RbUO3Cl [P21/m] | HSE12 | calculated band gap: 4.40 eV
C6H8N2O2 [P21/c], +1% biaxial strain in the (010) plane | HSE06+D3 | calculated band gap: 3.27 eV
BI3 [P6_3/m], 6 GPa | HSE06+D3 | calculated band gap: 2.78 eV
rhombohedral Bi, +2% (10-10) biaxial strain, out-of-plane dimension fixed | r2SCAN+D3(BJ) | calculated band gap: 0.00 eV [observed: unstrained Bi (R-3m): smallest direct gap 0.01 eV (semimetal, gap at L point, approximate)]